## amorphous In-Ga-Zn oxide (In:Ga:Zn = 1:1:4), O atom (bonded to 1 Ga and 3 Zn at 1.83 to 2.12 Å), defect-free, quenched sample 2
LAK on r²SCAN geometries results
remark: such values missed their lab check; a learned potential made the glass
¹⁷O C_Q: -3.12 MHz

## a-In–Ga–Zn–O with cation ratio In:Ga:Zn = 2:2:1, O atom (bonded to 2 Ga and 1 Zn; 3.91 Å from the defect) at interstitial H (charge +1; as a hydroxyl; nearest metals Zn at 2.3 Å, In at 2.5 Å, Zn at 2.6 Å, In at 2.6 Å and In at 2.8 Å)
r²SCAN results
remark: such values missed their lab check; a learned potential made the glass
¹⁷O C_Q: 6.19 MHz
quadrupole asymmetry parameter η: 0.63

## non-crystalline In-Ga oxide of metal composition In:Ga = 1:1, O atom (bonded to 1 In and 2 Ga at 1.89 to 2.03 Å), quenched sample no. 3, free of defects
r²SCAN results
remark: such values missed their lab check; a learned potential made the glass
¹⁷O C_Q: 6.33 MHz
quadrupole asymmetry parameter η: 0.38

## a-InGaZnO₄ obtained at a quenching rate of 270 K ps⁻¹, O atom (bonded to 3 In and 1 Zn at 2.07 to 2.17 Å), quenched sample no. 5, free of defects
LAK on r²SCAN geometries results
remark: such values missed their lab check; a learned potential made the glass
¹⁷O C_Q: 1.48 MHz

## a-In–Ga–Zn–O with cation ratio In:Ga:Zn = 4:2:3, O atom (bonded to 1 In and 2 Ga at 1.80 to 2.17 Å), quenched sample no. 2, free of defects
r²SCAN with semicore states results
remark: such values missed their lab check; a learned potential made the glass
¹⁷O C_Q: 5.01 MHz

## non-crystalline In-Zn oxide of metal composition In:Zn = 2:1, O atom (bonded to 4 In; 3.25 Å from the defect) at an O vacancy (charge +2; the missing O was bonded to 4 In; nearest metals In at 2.0 Å, In at 2.1 Å, In at 2.3 Å, In at 2.6 Å and In at 3.4 Å)
LAK on r²SCAN geometries results
remark: such values missed their lab check; a learned potential made the glass
¹⁷O C_Q: -1.86 MHz

## non-crystalline In-Ga oxide of metal composition In:Ga = 3:1, O atom (bonded to 2 In and 2 Ga at 1.92 to 2.61 Å), quenched sample no. 4, free of defects
r²SCAN results
remark: such values missed their lab check; a learned potential made the glass
¹⁷O C_Q: -2.10 MHz
quadrupole asymmetry parameter η: 0.43

## a-In–Ga–Zn–O with cation ratio In:Ga:Zn = 5:1:6, O atom (bonded to 1 In and 3 Zn; 1.70 Å from the defect) at interstitial H (charge +1; as a hydroxyl; nearest metals Zn at 2.2 Å, Zn at 2.3 Å, Zn at 2.4 Å, In at 2.8 Å and In at 2.9 Å)
r²SCAN results
remark: such values missed their lab check; a learned potential made the glass
¹⁷O C_Q: -3.08 MHz
quadrupole asymmetry parameter η: 0.87